Simulation summary

crystal & functional & ΔE of the hop [eV] & activation barrier E$_a$ for the diffusion jump [eV] \\
\hline
C migration along the Si⁰-Si¹⁺-O path at the Si(110)/SiO$_2$ interface (model A, entry 55: Si-Si bond length 2.30 Å, Si-O-Si bond angle 148°) under -6.0% strain & PET-MAD (a learned potential) & 3.05 & 3.43 \\
Ge diffusion via the O–Si⁴⁺–O path at the SiO$_2$/Si(001) interface (model A, around site 32, ∠Si–O–Si = 167° and 165°) & PET-MAD (a learned potential) & 0.0532 & 0.479 \\
oxygen diffusion hop along Si⁰–Si¹⁺–O in SiO$_2$/Si(111) interface model E (entry 21, d(Si–Si) = 2.38 Å, ∠Si–O–Si = 127°) at strain ε = -1.5% and charge q = +1 & r²SCAN (VASP, relaxed) & 5.32 & 5.32 \\
single Se atom moving along the O–Si⁴⁺–O linkage around site 21 (θ(Si–O–Si) = 150°, 141°) at the model B Si(001)–SiO$_2$ interface & PET-MAD (a learned potential) & -1.02 & 0.45 \\
Li diffusion step along Si(0)–Si(II)–O at the model A (001) Si–SiO$_2$ interface strained by +8.0% (entry 20, 2.36 Å Si–Si bond, 139° Si–O–Si angle, total charge +1) & PET-MAD (a learned potential) & -0.675 & 0.106 \\
silicon diffusion via Si⁰-Si²⁺-O at the model A SiO$_2$/Si(001) interface (entry 55, Si-Si bond length 2.37 Å, Si-O-Si bond angle 148°) & PET-MAD (a learned potential) & -1.23 & 0 \\
Si hop via Si(0)–Ge_Si–O, with Ge in place of Si(III), at the (001) Si/SiO$_2$ boundary (model A, entry no. 1: r_Si–Si = 2.39 Å, θ_Si–O–Si = 118°) & HSE06 (CP2K, on a learned potential's structure) & -0.700 & 0.972 \\
P hopping along C(for Si³⁺)-O-Si⁴⁺ at a Si(110)/SiO2 interface, model A (across 19: Si-O-Si 143°) at +2.2% strain & PET-MAD (a learned potential) & 1.12 & 1.90 \\
Tl migration along O-Si⁴⁺-O at the Si(001)/SiO$_2$ interface under +5.5% strain (model A, around site 30, Si-O-Si angles 161° and 154°) & hybrid DFT (HSE06) & 0.113 & 0.3 \\
S atom diffusing along Si⁰–Si²⁺–O at the interface of SiO$_2$ with (001)-oriented Si (model A, entry no. 55, Si–Si length 2.37 Å, Si–O–Si angle 148°) & r²SCAN (VASP, relaxed, test path: True) & 2.61 & 3.72 \\
B hopping along O-Si⁴⁺-O in amorphous SiO2 with an oxygen vacancy (around 13: Si-O-Si 120° and 151°) & PET-MAD (a learned potential) & -0.181 & 2.14 \\
Si hopping along Si⁰-C(for Si³⁺)-O at a Si(111)/SiO2 interface, model A (entry 80: Si-Si 2.39 Å, Si-O-Si 152°) at +1.4% strain & PET-MAD (a learned potential) & -0.171 & 0.585 \\
Si⁴⁺–O–Si⁴⁺ diffusion path of platinum across site 18 (Si–O–Si = 132°) in a-SiO$_2$ structure A & r²SCAN (CP2K, on a learned potential's structure) & 0.547 & 0.962 \\
O-Si(IV)-SiH$_2$ migration pathway for oxygen at the SiO$_2$/Si(110) interface (SiH$_2$ on the O site, model D, around 2, Si-O-Si = 115°, 130°) & PET-MAD (a learned potential) & -5.93 & 0.206 \\
B hopping along Si⁰-Si³⁺-S(for O) at a Si(110)/SiO2 interface, model E (entry 1: Si-Si 2.34 Å, Si-O-Si 115°) at -3.0% strain with charge +1 & PET-MAD (a learned potential) & 0.239 & 1.04 \\
Ga hopping along Si³⁺-Ge(for Si³⁺)-O at a Si(001)/SiO2 interface, model B (entry 1: Si-Si 2.26 Å, Si-O-Si 123°) & PET-MAD (a learned potential) & -2.77 & 0 \\
Pd hopping along Si⁴⁺-O-Si⁴⁺ in amorphous SiO2, model A (across 5: Si-O-Si 125°) & PET-MAD (a learned potential) & 0.484 & 0.484 \\
S hopping along Si³⁺-Se(for O)-Ge(for Si⁴⁺) at a Si(111)/SiO2 interface, model A (across 20: Si-O-Si 140°) & PET-MAD (a learned potential) & 1.17 & 1.42 \\
B migration along Si³⁺–O–Ga (Ga substituting for Si⁴⁺) at a rough Si(001)/SiO$_2$ interface under +4.4% strain (crossing 28, Si–O–Si angle 163°) & hybrid DFT (HSE06) & -0.0347 & 1.57 \\
P hopping along Si⁰-Si²⁺-O at a Si(111)/SiO2 interface, model A (entry 60: Si-Si 2.39 Å, Si-O-Si 147°) at -3.1% strain & PET-MAD (a learned potential) & 1.79 & 1.84 \\
O-Ga-O migration pathway of H in non-crystalline SiO$_2$ with Ga in place of Si⁴⁺ (structural model A, 123° and 154° Si-O-Si angles around site 12) & PET-MAD (a learned potential) & 0.274 & 0.584 \\